Calculated properties

With r2SCAN, we obtain for BaCo2GeP (I4mm) an ε″ (interband, 3 eV) of 9.8 and an ε″ (interband, 5 eV) of 6.1. Calculations on Co5Mn (P-62m) with r2SCAN yield a real part of the relative permittivity at 633 nm of -8.7 and an Im(ε) at 633 nm of 29. With r2SCAN+rVV10 shifted to the HSE06 gap, we obtain for Cs2TiCl2F4 (C2/m) a long-wavelength limit of the optical refractive index n∞ of 1.66, an electronic dielectric constant of 2.76, an index of refraction at 589 nm of 1.69, a long-wavelength birefringence of 0.124, a birefringence (λ = 589 nm) of 0.145 and an Abbe's number of 34. With r2SCAN, we obtain for NiCu2BS4 (I-4) a nearest-neighbour B–S distance of 1.93 Å, a nearest-neighbour Ni–S distance of 2.21 Å and a nearest-neighbour Cu–S distance of 2.25 Å. Calculations on CuZr2La (P4mm) with r2SCAN yield an interstitial electron count per f.u. of 0.13. Calculations on ScBiS3 (P21/m) with GW (G₀W₀@r2SCAN) yield a computed E_gap of 2.12 eV. With r2SCAN+rVV10, we obtain for TeSe (P1) a second-order elastic constant C45 of 0.7 GPa, a second-order elastic constant C46 of 1.0 GPa and a second-order elastic constant C56 of 12.0 GPa. Calculations on Ga2Pt2La (I4/mmm) with r2SCAN yield a Vzz at the La nucleus of -6.53 ×10²¹ V/m², an asymmetry parameter of the electric field gradient at La of 0.00, a modulus of the lanthanum nuclear quadrupole coupling e²Qq/h of 32.5 MHz, a highest zero-field quadrupole resonance frequency of the La nuclei of 6.97 MHz, a Vzz at the Ga nucleus of 1.33 ×10²¹ V/m² and an asymmetry parameter of the electric field gradient at Ga of 0.00.